DFT results

scandium(III) telluride (space group R$\bar{3}$) by DFT-r2SCAN => CBM effective mass 0.94 m0
Ni$_2$CuAl (space group I4/mmm), Ga on the Al site, site fraction 1/8 by N12 => density of states within about 0.4 eV of the Fermi energy 0.370 states/eV per atom
PtSeTe (space group C2/m), S on the Se site (site 2 of 2), site fraction 1/12 by r²SCAN+D3(BJ) => lattice parameter along the a axis 12.54 Å, lattice constant b 3.881 Å, c 12.45 Å, mean distance between the dopant and its 3 nearest neighbours 2.442 Å, ΔV$_{atom}$/V$_{atom}$ -0.067 %
B4AsP3 (space group P-43m) by DFT-r2SCAN => ΔH$_f$ -0.39 eV/atom
LaScRhSi$_2$ (space group I$\bar{4}$m2) by DFT-r2SCAN => density of states within about 0.4 eV of the Fermi energy 0.416 states/eV per atom
lanthanum(III) tungstate (space group C2/c), Fe on the W site (4-fold site), site fraction 1/6 by DFT-HSE06 => lattice parameter along the a axis 7.953 Å, lattice constant b 11.95 Å, c 11.47 Å, mean distance between the dopant and its 4 nearest neighbours 1.629 Å, ΔV$_{atom}$/V$_{atom}$ -1.010 %
Hf$_2$MoWO$_{10}$ (space group Pm) by PBE0 (remark: doubtful: it includes the strain energy of another functional's geometry) => alloy formation enthalpy from the Pm parent compounds HfWO$_5$ and HfMoO$_5$ 1.936 meV per atom
BaCo$_2$F$_6$ (space group P$\bar{3}$1m), (11$\bar{2}$0) surface plane, slab thickness = 8.0 Å by DFT-HSE06 => calculated E$_g$ 4.81 eV
V$_3$Te (space group Pm$\bar{3}$n), Fe on the vanadium site, site fraction 1/24 by DFT-r2SCAN => lattice parameter along the a axis 4.882 Å, mean distance between the dopant and its 14 nearest neighbours 2.843 Å, ΔV$_{atom}$/V$_{atom}$ -0.056 %
Zr$_2$PtGa$_2$ (space group P4/mbm), (100) surface plane, slab thickness = 16.2 Å by DFT (LDA) => vacuum work function 3.90 eV
YAuO (space group P4/nmm), (100) surface plane, slab thickness = 9.5 Å by HISS+SOC => ionization potential 3.79 eV
La$_3$P$_2$S (space group P$\bar{3}$m1), (11$\bar{2}$0) surface plane, slab thickness = 10.5 Å by DFT-PBEsol => vacuum work function 2.88 eV